DFT (PBEsol) gives Fe8 Ge1 Si3 Zr2 (Amm2) a mixing enthalpy with respect to P42/mnm ZrFe4Si2 and P42/mnm ZrFe4Ge2 of 0.445 meV/atom, a ν_VRH of 0.296, a v_L (polycrystal) of 6.796 km/s, a S-wave velocity of the polycrystalline material of 3.656 km/s and a Debye temperature from elastic constants of 524.8 K.
DFT (r2SCAN) predicts that neutral Na_Ni in Na2 Ni1 O4 Sn1 (P2/m) (32-atom cell, μ_i = μ_i(pure element)) has a ΔE_f of -0.18 eV.
vdW-DF3-opt1 gives the (010) facet of Ga3 In2 P2 Sb3 (Cm) (8.5 Å thick film) an ionization energy of 5.00 eV.
DFT (r2SCAN) gives neutral Ga_Cr in Cr1 Ga6 La2 (Fm-3m) (36 atoms/cell) (remark: not the ground state; doubtful) a net spin magnetic moment per cell of 6.486 μ_B.
DFT (r2SCAN) gives neutral v_Pt in Pd5 Pt3 (R-3m) (32 atoms/cell) an average outward breathing displacement of the defect's nearest neighbours of -0.057 angstrom and a maximum host-atom displacement of 0.098 angstrom.
HSE12s predicts that a sheet of CdBr2 (R-3m) (2 layers) has an E_vac − E_CBM of 3.76 eV.
PBEsol+D3(BJ) gives Ag2 F8 Sb1 (C2/m) a DOS near E_F (about ±0.4 eV) of 0.241 states/eV per atom.
r2SCAN+SOC gives the (010) facet of PtSn4-type IrSn4 (17.2 Å thick film) (remark: doubtful) a DOS near E_F (about ±0.2 eV) of 0.340 states/eV per atom.